Compound  Case  Functional  Remark  Result
bare wurtzite ZnO(10-10)  ordered monolayer of the thiol C11H24OS (R-SH → RS* + H*, R = 11-hydroxyundecyl, H* on a surface anion)  optB88-vdW on rev-vdW-DF2 geometries  not checked against measurements; a small difference, which magnifies errors  reaction energy per added molecule (on going from 2.98 to 3.98 per nm², negative if favourable) -3.1 eV; reaction energy per added molecule (on going from 3.98 to 4.47 per nm², negative if favourable) -2.7 eV
adsorbate-free Ta(110) surface  ordered monolayer of the amine C18H39N (R-NH2 → RNH2*, R = octadecyl)  rev-vdW-DF2  not checked against measurements; a small difference, which magnifies errors  reaction energy per added molecule (on going from 3.72 to 4.35 per nm², negative if favourable) -1.3 eV; reaction energy per added molecule (on going from 4.35 to 5.21 per nm², negative if favourable) -2.5 eV
bare monoclinic ZrO2(-111)  ordered monolayer of the thiol C12H23F3S (R-SH → RS* + H*, R = 12,12,12-trifluorododecyl, H* on a surface anion)  BEEF-vdW on rev-vdW-DF2 geometries  not checked against measurements; a small difference, which magnifies errors; at one density or more, protons moved, so the layer isn't quite the equation's product  reaction energy per added molecule (on going from 2.25 to 4.51 per nm², negative if favourable) -0.2 eV
bare Cu(100)  ordered monolayer of the phosphonic acid C6H6F9O3P (R-PO(OH)2 → RPO3H* + ½ H2, R = 1H,1H,2H,2H-perfluorohexyl)  rev-vdW-DF2  not checked against measurements; a small difference, which magnifies errors  reaction energy per added molecule (on going from 2.25 to 2.63 per nm², negative if favourable) -2.3 eV; reaction energy per added molecule (on going from 2.63 to 3.16 per nm², negative if favourable) -1.8 eV
adsorbate-free Rh(111) surface  ordered monolayer of the alcohol C4H10O (R-OH → RO* + ½ H2, R = butyl)  rev-vdW-DF2  not checked against measurements; a small difference, which magnifies errors  reaction energy per added molecule (on going from 4.02 to 4.60 per nm², negative if favourable) 0.1 eV; reaction energy per added molecule (on going from 4.60 to 5.36 per nm², negative if favourable) -0.2 eV
unfunctionalized TiN(100)  ordered monolayer of the carboxylic acid C8H8O2 (R-COOH → RCOO* + ½ H2, R = benzyl)  optB88-vdW on rev-vdW-DF2 geometries  not checked against measurements; a small difference, which magnifies errors  reaction energy per added molecule (on going from 3.20 to 3.74 per nm², negative if favourable) -2.6 eV; reaction energy per added molecule (on going from 3.74 to 4.48 per nm², negative if favourable) -3.2 eV
adsorbate-free Ni(111) surface  ordered monolayer of the thiol C6HF5S (R-SH → RS* + ½ H2, R = pentafluorophenyl)  optB88-vdW on rev-vdW-DF2 geometries  not checked against measurements; a small difference, which magnifies errors; at one density or more, a lower structure may have been missed  reaction energy per added molecule (on going from 2.75 to 3.21 per nm², negative if favourable) -2.5 eV
unfunctionalized RuAl(110)  ordered monolayer of the thiol C11H22S (R-SH → RS* + ½ H2, R = undec-10-enyl)  rev-vdW-DF2  not checked against measurements; r2SCAN+rVV10's magnetism here may be an artefact; a small difference, which magnifies errors  reaction energy per added molecule (on going from 3.19 to 3.99 per nm², negative if favourable) -3.5 eV; reaction energy per added molecule (on going from 3.99 to 5.32 per nm², negative if favourable) -2.2 eV
bare tetragonal SrTiO3(001), SrO-ended  ordered monolayer of the amine C8H19N (R-NH2 → RNH2*, R = octyl)  r2SCAN+rVV10 on rev-vdW-DF2 geometries  not checked against measurements; a small difference, which magnifies errors  reaction energy per added molecule (on going from 3.30 to 4.95 per nm², negative if favourable) -1.4 eV
bare MgO(100)  ordered monolayer of the carboxylic acid C9H18O2 (R-COOH → RCOO* + H*, R = octyl, H* on a surface anion)  rev-vdW-DF2  not checked against measurements; a small difference, which magnifies errors  reaction energy per added molecule (on going from 3.25 to 3.79 per nm², negative if favourable) -2.1 eV; reaction energy per added molecule (on going from 3.79 to 4.55 per nm², negative if favourable) -2.5 eV
adsorbate-free Pt(111) surface  ordered monolayer of the thiol C10H5F17S (R-SH → RS* + ½ H2, R = 1H,1H,2H,2H-perfluorodecyl)  r2SCAN+rVV10 on rev-vdW-DF2 geometries  not checked against measurements; a small difference, which magnifies errors  reaction energy per added molecule (on going from 2.50 to 3.00 per nm², negative if favourable) -2.0 eV; reaction energy per added molecule (on going from 3.00 to 3.75 per nm², negative if favourable) -1.9 eV
adsorbate-free Ir(111) surface  ordered monolayer of the phosphonic acid C8H19O3P (R-PO(OH)2 → RPO3* + H2, R = octyl)  BEEF-vdW on rev-vdW-DF2 geometries  not checked against measurements; a thicker slab probably binds a little more strongly; a small difference, which magnifies errors  reaction energy per added molecule (on going from 3.93 to 4.49 per nm², negative if favourable) -0.3 eV; reaction energy per added molecule (on going from 4.49 to 5.24 per nm², negative if favourable) 0.0 eV
bare α-Al2O3(0001)  ordered monolayer of the phosphonic acid C6H2F5O3P (R-PO(OH)2 → RPO3H* + H*, R = pentafluorophenyl, H* on a surface anion)  optB88-vdW on rev-vdW-DF2 geometries  not checked against measurements; a small difference, which magnifies errors; at one density or more, protons moved, so the layer isn't quite the equation's product; at one density or more, includes a rearrangement of the surface  reaction energy per added molecule (on going from 2.04 to 2.56 per nm², negative if favourable) -5.8 eV; reaction energy per added molecule (on going from 2.56 to 3.41 per nm², negative if favourable) -2.6 eV
unfunctionalized NiAl(110)  ordered monolayer of the thiol C8H18S (R-SH → RS* + ½ H2, R = octyl)  BEEF-vdW on rev-vdW-DF2 geometries  not checked against measurements; a small difference, which magnifies errors  reaction energy per added molecule (on going from 3.46 to 4.33 per nm², negative if favourable) -0.9 eV
unfunctionalized RuO2(110)  ordered monolayer of the amine C12H27N (R-NH2 → RNH2*, R = dodecyl)  BEEF-vdW on rev-vdW-DF2 geometries  not checked against measurements; r2SCAN+rVV10's magnetism here may be an artefact; a small difference, which magnifies errors; at one density or more, not every molecule is bonded to the surface; at one density or more, without spin, though the layer may be magnetic  reaction energy per added molecule (on going from 3.40 to 5.10 per nm², negative if favourable) -1.3 eV
rutile SnO2, clean (110) surface  ordered monolayer of the sulfonic acid C18H38O3S (R-SO3H → RSO3* + H*, R = octadecyl, H* on a surface anion)  rev-vdW-DF2  not checked against measurements; sensitive to the slab's thickness; a small difference, which magnifies errors; at one density or more, not every molecule is bonded to the surface  reaction energy per added molecule (on going from 3.11 to 4.66 per nm², negative if favourable) -2.6 eV